Compound & Symmetry & Functional & Electronic DOS in a window of about ±0.2 eV centered on the Fermi energy [states/eV per atom] & Average v$_{F}$ [10⁵ m/s] \\
\hline
TaMo$_{3}$ & P4/mmm, no. 123 & GGA-PBE & 0.492 & 6.898 \\